clean Co(0001), W atom (bonded to 5 Cl, and to 4 Co of the surface) of intact adsorbed WCl5, coverage 1.19 per nm²; r2SCAN ΔSCF on r2SCAN+rVV10 geometries (remark: not checked against measurements; about the mean of a spin-split line; may include a change of magnetic state; less sure for a transition metal in a compound); W 4f7/2 BE shift from W with 6 bonded F neighbors in WF6 vapor (WF of the adsorbate-free surface added): -8.84 eV; final-state (FS) term of the W 4f7/2 CLS (ref. W bound to 6 F in WF6 gas, adsorbate-free surface WF added): -4.77 eV
ZrO2:N,Cl in the polar Pca21 orthorhombic phase, 1.56% N and 1.56% Cl anion-site substitution, stress-free, Zr32O62NCl cell; r2SCAN+rVV10 (remark: not checked against measurements); a-axis lattice constant: 5.288 Å; b: 5.080 Å; lattice constant c: 5.100 Å
tetragonal polymorph of HfO2 (P42/nmc) with 6.25% of its cation sites taken by Sc and 3.12% by Mo, stress-free, one quasi-random Hf29Sc2MoO64 cell; LDA (remark: not checked against measurements); smallest of the three pseudocubic lattice parameters: 5.002 Å; intermediate pseudocubic lattice parameter: 5.005 Å; length of the longest pseudocubic cell edge: 5.094 Å
amorphous In-Ga-Zn-O (In:Ga:Zn = 2:1:2), metal atom (of those within 4 Å) whose 1s level changes most at an O vacancy (charge +2); r2SCAN ΔSCF (remark: not checked against measurements; a learned potential made the glass; without the cell's charged background, about 0.2 eV higher per unit of positive charge; some sites include a lasting rearrangement of the glass); Ga 2p core-level shift (CLS) averaged over 4 Ga sites and referenced to the mean Ga binding energy in the defect-free film: 0.46 eV; lowest Ga 2p binding energy shift among 4 Ga sites with respect to the Ga average in the defect-free film: 0.27 eV; ΔBE(Ga 2p) relative to the Ga mean in the defect-free film (max of 4 Ga sites): 0.68 eV; In 3d core-level shift (CLS) averaged over 15 In sites and referenced to the mean In binding energy in the defect-free film: 0.55 eV; lowest In 3d binding energy shift among 15 In sites with respect to the In average in the defect-free film: 0.14 eV; ΔBE(In 3d) relative to the In mean in the defect-free film (max of 15 In sites): 1.03 eV
reaction of MoH3Cl2 with H2 to form MoH4Cl and HCl in the gas phase; ωB97X-D3(BJ); Mo–H internuclear separation for the new bond in the first-listed product: 1.64 Å; Mayer bond order of the new Mo-H bond in the first product: 0.92; net atomic charge of Mo in the first product by Hirshfeld partitioning: 0.52 e; length of the new hydrogen–chlorine bond in the second reaction product: 1.28 Å; Mayer bond order of the second product's new hydrogen–chlorine bond: 0.99
HI_ads on platinum (111); RPBE//rev-vdW-DF2 (remark: the same calculation in rev-vdW-DF2 missed its lab check; some starts fell apart, so it may be short-lived); E_ads (negative if bound): -0.09 eV
interstitial Ga impurity in hydrogenated silicon carbonitride dielectric (amorphous SiCN:H, [H] = 21 at.%), charge +2, Fermi level at mid-gap, mean over cells' lowest sites; DD-PBE0 on r2SCAN geometries (remark: not checked against measurements; the glass is a bond-switching model; the guest binds to a flaw of the glass in some cells; the glass settled further in some cells); solution energy relative to a free Ga atom: -0.94 eV
Ti2CN (I41/amd), Cl migration by the interstitial mechanism, at rest Cl takes a site of C and pushes that atom out, at the highest saddle for diffusion in three dimensions, Cl next to 2 N and 4 Ti and 2 C, host N displaced off the lattice sites; r2SCAN; Cl Bader charge: -0.53 e; Cl Bader volume: 12.1 Å3
cleavage of CH3CH2CH3* into CH3CH2CH2* + H* on a D0₂₃ ZrAl3(110) slab terminated by Al; RPBE//rev-vdW-DF2; saddle-point energy with respect to the gaseous reactant: 1.66 eV
aqueous redox couple [WOF(OH)3]⁻/[WF(OH)4(H2O)]⁻, written as [WOF(OH)3]⁻ + H2O + H⁺ + e⁻ ⇌ [WF(OH)4(H2O)]⁻; ωB97M-V/SMD//B3LYP-D4 with 12 explicit outer waters (remark: the method's mean absolute error on like measurements is 0.19 V); standard electrode potential vs SHE: -0.84 V
Sb at the Σ19 (116)[1-10] STGB in bcc Mo, substituting on the most compressed Mo site, one solute atom per 0.61 nm²; r2SCAN (remark: this method missed its lab check); solute segregation energy, referenced to a substitutional site in bulk Mo (negative values favour segregation): -0.70 eV
amorphous Si3N4 with 4.3 NH2 and 4.3 NH per nm², reaction NH2* + H2S → SH* + NH3 (surface group's replacement), 1.16 nm² cell; r2SCAN+rVV10 (remark: its edge-sharing tetrahedra may be unusually reactive; one patch of a glass that a learned potential made); ZPE contribution to ΔE_rxn (separated products relative to separated reactants): 0.05 eV